Calculated properties

amorphous In-Zn-O with In:Zn = 2:1, O atom (bonded to 3 In and 1 Zn; 2.85 Å from the defect) at an O vacancy (charge 0; the missing O was bonded to 3 In; nearest metals In at 1.6 Å, In at 2.0 Å, In at 2.1 Å, Zn at 3.6 Å and Zn at 3.6 Å); HSE06 on r2SCAN geometries (remark: such values missed their lab check; a learned potential made the glass); quadrupole coupling C_Q of ¹⁷O -3.13 MHz
Si(100)-(2×1) with the dangling bond of every dimer atom saturated by one H, C atom (in C5H7CuO2; bonded to O and 2 C; one of 2 alike) of the adsorbed product of the step Si-H* + Cu(acac)2 → Si-Cu(acac)* + Hacac, surface coverage 0.85 nm⁻²; PBEsol ΔSCF on r2SCAN+rVV10 geometries (remark: its lab check passed, but had no case like this; the product may have lower forms; less sure, as electrons probably drifted into a level that the hole pulls down); core-level C 1s binding energy (from the vacuum level of the adsorbate-free surface, calibrated to one measured line) 291.09 eV
Mo(N(CH3)2)4(gas) + 2 SiH3CH3(gas) → MoSi2(solid) + 4 CH3NCH2(gas) + 5 H2(gas) + 2 CH3(gas); ωB97M(2) with measured sublimation enthalpies and rev-vdW-DF2's formation energy of the solid (remark: the same calculation in ωB97M-V missed its lab check); reaction enthalpy at 298 K 4.83 eV
dissociation of adsorbed SiH2I2 into SiH2I* and I* on the Ru/Si-terminated (110) surface of CsCl-type RuSi at a Cl precoverage of 7.2 nm⁻², 0.97 nm² of surface per periodic cell; rev-vdW-DF2 (remark: this method missed its lab check on clean surfaces' barriers; the layer rearranges into a higher form than its reference, and a lower one may exist; an adsorbed state may be short-lived; the surface itself rearranges; only an estimate, as no saddle converged); activation barrier from the adsorbed reactant 0.28 eV
gaseous BMe(NEtMe), name: (ethylmethylamido)(methyl)boron; binary-encounter-Bethe (BEB) theory on G0W0 levels//ωB97X-D3(BJ) (remark: this method missed its lab check); peak total electron-impact ionization cross section 16.7 Å²
β-Ga2O3 in C2/m, Nb on Ga's site, charge +1, spin 1/2, on the Ga site with 6 O at a mean 2.00 Å, about Cs symmetry, nucleus: Nb with 6 O at 1.97 to 2.14 Å, part of the defect and with the most spin; hybrid DFT (HSE06); net spin on the atom (in its Voronoi cell) 0.788 electrons; net s spin on the atom (in its PAW sphere) 0.009 electrons; net p spin on the atom (in its PAW sphere) 0.006 electrons; net d spin on the atom (in its PAW sphere) 0.774 electrons
hexagonal La2O3 in P-3m1, oxygen interstitial, M_tot = 1 μ_B at q = +1, M_tot = 0 μ_B at q = 0; DFT (r2SCAN) (remark: one charge is never the lowest (negative U); one charge would lose its carrier to a band; such energies were too low in their lab check); vertical emission energy if radiative (electron capture at charge +1) 3.48 eV
Al(N,N'-diisopropylacetamidinate)(CH3)* → Al(CH3)* + N,N'-diisopropylacetamidinate* on Al-terminated NiAl(100), iPr-amd: N,N'-diisopropylacetamidinate; RPBE//rev-vdW-DF2 (remark: DFT didn't follow the whole path); activation barrier from the adsorbed reactant 0.86 eV
(V_S + F) near the interface of monolayer WS2 with an overlying amorphous HfO2 film, 1.5 Å from interface 1 in monolayer WS2; HISS (remark: one site in one model; includes a wider rearrangement of the stack; its depth differs with its charge; the same calculation in HSE06 missed its lab check); transition level above valence band of monolayer WS2 (0/-2) 1.89 eV
amorphous Ga-Zn-O with Ga:Zn = 5:1, Ga atom (bonded to 4 O; to 5 O without the defect; 3.78 Å from the defect) at an O vacancy holding one H (charge -1; as H on metal; the missing O was bonded to 3 Ga and 1 Zn; nearest metals Ga at 1.6 Å, Ga at 1.7 Å, Ga at 2.3 Å, Zn at 2.6 Å and Ga at 3.4 Å); DFT (r2SCAN) (remark: not checked against measurements; a learned potential made the glass; metals trap two of the electrons; without the cell's charged background, about 0.2 eV higher per unit of positive charge; with the core hole its sign may differ); initial-state Ga 1s binding-energy shift (relative to its element's mean in the defect-free film) 0.22 eV; initial-state Ga 1s binding-energy shift (relative to the same atom without the defect) 0.11 eV
IrO2 in P42/mnm, dissolved Pt, rich limits set by the pure elements or spontaneous vacancies, ignoring other compounds; optB86b-vdW on r2SCAN geometries (remark: not checked against measurements; this route is in doubt); equilibrium activation energy of diffusion as an interstitial, from its most stable site (Ir-rich) 5.44 eV; equilibrium activation energy of diffusion as an interstitial, from its most stable site (O-rich) 8.28 eV
lone Re atom on otherwise adsorbate-free θ-TaN(0001) with Ta as the outermost layer, without surface reaction; RPBE (remark: the same calculation in r2SCAN+rVV10 missed its lab check); binding energy against the free atom (positive if bound) 6.25 eV
rock-salt MgO:Sc with 2 Sc_Mg and 1 Mg vacancy in 16 formula units, energetically lowest arrangement found, zero-stress geometry, Fmm2 (No. 42); DD-PBE0 on r2SCAN+rVV10 geometries (remark: not checked against measurements); theoretical band gap 7.73 eV
amorphous 10:1:1 indium-gallium-zinc oxide, O atom (bonded to 3 In and 1 Zn; 2.66 Å from the defect) at interstitial H (charge -1; as a hydroxyl; nearest metals In at 2.4 Å, In at 2.7 Å, In at 2.8 Å, Ga at 2.9 Å and In at 3.4 Å); DFT (r2SCAN) (remark: not checked against measurements; a learned potential made the glass; the structure isn't a minimum in HSE06; it may ionize in a larger cell; metals trap two of the electrons, and in HSE06 such forms are almost never as stable as charge +1; includes a lasting rearrangement of the glass; without the cell's charged background, about 0.2 eV higher per unit of positive charge; with the core hole its sign may differ); initial-state O 1s binding-energy shift (relative to its element's mean in the defect-free film) -0.44 eV; initial-state O 1s binding-energy shift (relative to the same atom without the defect) -0.42 eV
HfO2 in Pca21, Y on Hf's site next to Y on Hf's site, charge -1, spin 1/2, about C1 symmetry, nucleus: O with 3 Hf at 2.05 to 2.28 Å, 2.37 Å from the atom with the most spin; r2SCAN on HSE06 geometries (remark: this charge is never the stable one; the electron may be partly the host's own); quadrupole coupling eQVzz/h of ¹⁷O -4.10 MHz; net spin on the atom (in its Voronoi cell) 0.269 electrons
argutite (GeO2), silicon-arsenic pair (Si_Ge–As_Ge), charge 0, spin 1/2, about C2v symmetry, nucleus: O with 1 Si at 1.78 Å, 1 Ge at 1.93 Å and 1 As at 1.95 Å, 1.95 Å from the atom with the most spin, mean of 2 alike; r2SCAN on HSE06 geometries (remark: this charge is never the stable one); quadrupole coupling eQVzz/h of ¹⁷O 7.78 MHz; net spin on the atom (in its Voronoi cell) 0.095 electrons
aqueous conversion of [Bi(NH2OH)2(H2O)6]³⁺ (distorted dodecahedral, singlet, ligand bound by 2 O on N, protonated at amine N ×2) to [Bi(NH2OH)2(H2O)4]³⁺ (octahedral, singlet, ligand bound by 2 O on N, protonated at amine N ×2), balanced by liquid water; ligand, in any protonation state: hydroxylamine; LC-ωPBE-D3(BJ)/SMD//B3LYP-D4 with no outer waters (remark: not checked against measurements); standard Gibbs energy change at 25 °C -10.7 kJ/mol
surface reaction TaBr5* → TaBr4* + Br* on aluminum-terminated Al3Ta(110) precovered with 7.2 CH3/nm², 1.4 nm² of surface per periodic cell; r2SCAN+rVV10//rev-vdW-DF2 (remark: the same calculation in rev-vdW-DF2 missed its lab check on clean surfaces' barriers; the layer has a lower arrangement that the search missed; the layer rearranges into a lower form than its reference; no saddle was found on the path; it binds differently on the clean surface); energy of the proposed path's top less that on the clean surface, both relative to the gas 2.41 eV
O interstitial near the Si4O5N2–Si(001) interface, 1.4 Å into the Si from interface 1, bonded to 2 Si at charge 0, Fermi level at the VBM of Si, against O2 molecules; HISS (remark: one site in one model; the defect moves or rebonds away from this site; not checked against measurements); formation energy (charge 0) -4.39 eV
amorphous 2:3:1 indium-gallium-zinc oxide, O atom (neighbours Ga at 1.92 Å (which has 4 O), Ga at 2.15 Å (5 O), In at 2.17 Å (5 O), In at 2.26 Å (6 O)), sample 7, generated by quenching, no defect introduced, smeared by 1 eV, energy axis anchored to the peak position measured for ZnO; r2SCAN with a full core hole (remark: such values missed their lab check; a learned potential made the glass); onset of the O K-edge absorption (where the cross-section reaches 0.25 Mb) 532.09 eV; centroid of the O K-edge absorption (over 528 to 548 eV) 538.60 eV; peak energy of the O K-edge absorption (1st of 4 peaks) 533.5 eV; peak energy of the O K-edge absorption (2nd of 4 peaks) 537.9 eV; peak energy of the O K-edge absorption (3rd of 4 peaks) 541.8 eV; peak energy of the O K-edge absorption (4th of 4 peaks) 546.4 eV
sphalerite ZnSe, lithium-aluminum pair (Li_Zn–Al_Zn), charge 0, Cs symmetry, local vibrational mode: the 3rd highest of 6, shared by the defect's Al and Li; HSE06 at r2SCAN's lattice; harmonic wavenumber (64-site cell, one k-point) 380 cm-1
zinc-blende SiC, nitrogen interstitial defect, 3C polytype, charge -1, C1 symmetry, local vibrational mode: the highest of 2; DFT (r2SCAN); harmonic wavenumber 1368 cm-1; harmonic wavenumber (¹⁵N in place of ¹⁴N at the defect's N) 1338 cm-1; harmonic wavenumber (¹³C in place of ¹²C at a C 1.43 Å from the defect's N) 1355 cm-1
Ag at the coincidence interface of Mo(110) with two sheets of graphene, one solute atom per 1.12 nm², matched at 16:22 surface cells, rotated by 6.2°, graphene strained by -0.1% and -2.6%; rev-vdW-DF2 (remark: not checked against measurements; an idealized interface, with no sites tried inside the graphene); segregation energy from a substitutional site in bulk Mo (negative if bound) (most stable site) -1.30 eV
β-phase Si3N4(0001) with surface densities of 6.0 nm⁻² for fluorine and 6.0 nm⁻² for NH, ligand transfer F* + In(CH3)3 → CH3* + InF(CH3)2, which hands CH3 to a top Si atom (originally bonded to 3 N and 1 F), simulation cell with a 1.50 nm² cross-section parallel to the surface; r2SCAN+rVV10; length of the new C-Si bond in the product 1.86 Å
rutile SnO2 in P42/mnm, Mo on Sn's site, net spin 1 μB at charge +1 and 2 μB at charge 0; HISS + one-dimensional multiphonon theory with HSE06 coupling (remark: other routes probably dominate; depends on where the coupling is taken; such values missed their lab check badly, and real capture can be far faster); direct multiphonon capture cross-section at 300 K (hole capture at charge 0) 2e-23 cm²
NbAl3 in I4/mmm, D022 structure, in tension along [100], other stresses relaxed; RPBE; true tensile stress (at 13.8% tensile strain) 20.4 GPa
gas-phase protolysis Sc(Me-amd)Cp2 + N2H4 → Sc(Me-amd)(NH2NH)Cp + CpH, Me-amd: N,N'-dimethylacetamidinate; PBE0-D3(BJ)//ωB97X-D3(BJ) (remark: the same calculation in ωB97M-V missed its lab check on activation energies); activation enthalpy at 298 K (from separated reactants, singlet path) 81.9 kJ/mol
(111) face of bare silver, ordered monolayer of the phosphonic acid C2H7O3P (R-PO(OH)2 → RPO3H* + ½ H2, R = ethyl), 4.63 molecules/nm², 1 per cell; BEEF-vdW on rev-vdW-DF2 geometries (remark: this kind of calculation missed its lab check; such changes were mostly too negative); change in work function on coating -0.61 eV
amorphous In-Ga-O with In:Ga = 2:1, Ga atom (with a share of the trapped electrons; neighbours O at 1.88, 1.91, 1.95 and 2.11 Å; nearest metal Ga at 2.49 Å; 2.09 Å from the defect) at an O vacancy holding one H (charge -1; as H on metal; the missing O was bonded to 2 In and 2 Ga; nearest metals In at 1.9 Å, Ga at 2.1 Å, In at 2.2 Å, Ga at 2.3 Å and Ga at 3.4 Å); LAK ΔSCF on r2SCAN geometries (remark: not checked against measurements; a learned potential made the glass; it may ionize in a larger cell; metals trap two of the electrons, and in HSE06 such forms are almost never as stable as charge +1; includes a lasting rearrangement of the glass; without the cell's charged background, about 0.2 eV higher per unit of positive charge); core-level Ga 2p binding-energy shift (relative to its element's mean in the defect-free film) -0.59 eV
surface reaction SiH2Cl2* → SiHCl2* + H* on silicon-terminated Mo3Si(110) precovered with 3.7 PF3/nm², 1.35 nm² of surface per periodic cell; RPBE//rev-vdW-DF2 (remark: the layer rearranges into a higher form than its reference, and a lower one may exist; an adsorbed state may be short-lived; the reactant is unbound in this method, so this means little); activation barrier from the adsorbed reactant 0.11 eV
wurtzite CdSe (P63mc) with In on 6.25% of the Cd sites (1.1×10²¹ cm⁻³), periodic array of neutral dopants, at the undoped r2SCAN+rVV10 lattice, no spin-orbit coupling; LAK on r2SCAN geometries (remark: not checked against measurements); theoretical band gap of the undoped host 1.469 eV
amorphous 1:1:2 indium-gallium-zinc oxide, O atom (bonded to 1 Ga and 2 Zn; 1.80 Å from the defect) at interstitial H (charge -1; as a hydroxyl; nearest metals Zn at 2.5 Å, Zn at 2.6 Å, Ga at 2.7 Å, In at 2.9 Å and Zn at 3.0 Å); DFT (r2SCAN) (remark: such values missed their lab check; a learned potential made the glass; metals trap two of the electrons, and in HSE06 such forms are almost never as stable as charge +1; includes a lasting rearrangement of the glass); quadrupole coupling C_Q of ¹⁷O -3.91 MHz; field-gradient asymmetry η 0.63